Calculated properties

We ran r2SCAN meta-GGA on LaMgZr2 (P4mm) and found that its mean atoms-in-molecules (AIM) basin volume for La is 30.9 Å³, its mean atoms-in-molecules (AIM) basin volume for Mg is 17.6 Å³ and its mean atoms-in-molecules (AIM) basin volume for Zr is 28.0 Å³. We ran r2SCAN meta-GGA on Ag6AlSb (P4/mmm) and found that its ΔEf is 0.02 eV per atom. When ordered PoSe1.5S0.5 (C2/m) is calculated with r²SCAN+rVV10, the distance between the nearest polonium and sulfur atoms is 2.75 Å and the distance between the nearest polonium and selenium atoms is 2.86 Å. We ran r2SCAN meta-GGA on Zr3Ru2Si4 (C2/m) and found that its density of states at the Fermi energy is 0.43 per eV per atom.